Calculated properties

| compound | space group | case | theory | remark | result |
|---|---|---|---|---|---|
| monoclinic YHOS | No. 11 | - | M06-SX | - | calculated widest gap near the Fermi level 3.889 eV; calculated gap between filled and empty levels 3.889 eV |
| tetragonal FePdP | No. 129 | (100)-oriented surface, 7.2 Å slab | r²SCAN+rVV10 | - | surface energy 1.6 J/m² |
| hexagonal ZrMo2N3 | No. 193 | B dopant on a N site, doped with 16.7% boron | LDA | - | density of states within about 0.4 eV of the Fermi level 0.358 states/eV per atom |
| cubic Sc2PdAg | No. 225 | (110)-oriented surface, 9.4 Å slab | rev-vdW-DF2 | - | density of states within about 0.2 eV of the Fermi level 0.941 states/eV per atom |
| tetragonal TiPd3 | No. 139 | neutral vacancy on the Pd sublattice (site 2 of 2), Pd-rich limit, 32-atom supercell | rMS-RPBEl | doubtful: it includes the strain energy of another functional's geometry | formation energy 2.2 eV |
| orthorhombic BaMgY2O5 | No. 71 | (100)-oriented surface, 7.5 Å slab | HSE06 | - | electron affinity 1.3 eV |
| monoclinic TaIrSi | No. 11 | Zn dopant on a Si site (next to 5 Ir and 4 Ta), on 1 of 12 sublattice sites | HSE06 | - | density of states within about 0.4 eV of the Fermi level 0.300 states/eV per atom |
| Mg2NiO3 | P-3m1 | neutral Mg vacancy, 54-atom cell, from the pure elements | HSE06 | doubtful: it includes the strain energy of another functional's geometry | formation energy 7.9 eV |
| trigonal Pt2AuZn7 | No. 156 | (11-20)-oriented surface, 6.4 Å slab | HSE06 | doubtful: it includes the strain energy of another functional's geometry | surface energy 0.9 J/m² |
| orthorhombic Ca5SbP2 | No. 69 | Se dopant on a P site, on 1 of 8 sublattice sites | r2SCAN | - | density of states within about 0.4 eV of the Fermi level 0.272 states/eV per atom |
| tetragonal MgZr2Mo | No. 123 | neutral vacancy on the Mg sublattice, supercell size: 32 atoms | HSE06 | - | density of states within about 0.4 eV of the Fermi level 0.715 states/eV per atom |
| tetragonal MgSc3Fe2 | No. 123 | (110)-oriented surface, 6.6 Å slab | PBEsol | - | density of states within about 0.2 eV of the Fermi level 1.399 states/eV per atom; spin polarisation near the Fermi level -46.50 %; largest spin moment on one atom 1.647 μB |
| tetragonal Ti2NiAl | No. 139 | (100)-oriented surface, 10.3 Å slab | r2SCAN | - | mean distance to the nearest neighbour 2.534 Å; distance between the film's outermost nuclei 8.216 Å; shortest distance between two atoms 2.399 Å |
| La3HfBi5 | P63/mcm | Sr substituting for La, 1 in 12 | HISS | - | density of states within about 0.4 eV of the Fermi level 0.265 states/eV per atom |
| orthorhombic scandium chromite | No. 62 | neutral vacancy on the O sublattice (site 2 of 2), supercell size: 40 atoms | AK13 | not the ground state | net spin moment of the cell 24 μB; largest spin moment on one atom 3.092 μB |
| stannite Cu2HgSiTe4 | - | Nb dopant on a Cu site, on 1 of 8 sublattice sites | HSE06 | doubtful: the moment doesn't fit the electron count, so bands are partly filled on this k-mesh | calculated widest gap near the Fermi level 0.229 eV; calculated gap between filled and empty levels 0.000 eV; net spin moment of the cell 1.006 μB; largest spin moment on one atom 0.752 μB |
| Ca2Ag2AlGa5 | Amm2 | - | PET-MAD-S 1.6 (machine-learned potential) | - | bulk modulus 60 GPa |
| 2H-tungsten(IV) selenide | No. 194 | Li dopant on a W site, on 1 of 18 sublattice sites | LDA | doubtful: it includes the strain energy of another functional's geometry | substitution energy 2.9 eV |
| WRu2Si | - | (110) film, about 8 Å thick, orientation given in the ordered crystal's axes, with cobalt in place of the outermost ruthenium | PBEsol | - | work function 4.6 eV |
| tetragonal NdRh2B2C | No. 139 | (100)-oriented surface, 3.8 Å slab | PBEsol+SOC | - | density of states within about 0.2 eV of the Fermi level 1.105 states/eV per atom; largest spin moment on one atom 2.959 μB; largest orbital moment on one atom, in size 2.110 μB |
| orthorhombic ZrNb2Mo2 | No. 63 | (001)-oriented surface, 7.0 Å slab | r²SCAN+rVV10 | - | calculated band gap 0.0 eV |
| tetragonal YCuBC | No. 129 | (100)-oriented surface, 8.9 Å slab | SevenNet-0 (machine-learned potential) | - | surface energy 1.5 J/m² |
| orthorhombic In4Au8Bi3Sb | No. 42 | - | r2SCAN | - | density 12.06 g/cm³; mean distance to the nearest neighbour 2.854 Å; lattice constant a 8.817 Å; lattice constant b 11.24 Å; lattice constant c 15.46 Å; mean distance from Bi to its 6 nearest neighbours 2.949 Å |
| monoclinic Sn2PtS4Se2 | No. 8 | sheet, 2 ML | HSE06+D3 | - | mean distance to the nearest neighbour 2.485 Å; height between the outermost atoms 9.101 Å; mean spacing of the layers 6.042 Å |